DFT results

Bi2Nb3Se6 (P63/mcm) by r2SCAN+rVV10 -> density of states at the Fermi level with spin-orbit coupling 0.40 per eV per atom
Ge5Pt6 (P2_1/m) by r²SCAN -> D(EF) 0.18 per eV per atom